| crystal | system | functional | remark | ΔE_rxn (separated reactants → adsorbed products) [eV] |
|---|---|---|---|---|
| Mo (110), bare | reaction [C4H4N]* + MoCl5 → Cl* + [C4H4N]MoCl4* at a full inhibitor layer of pyrrole (bound by pyrrole → C4H4N* + ½ H2; 4.6 per nm²), supercell area of 1.54 nm² | r2SCAN+rVV10 | not checked against measurements | -1.75 |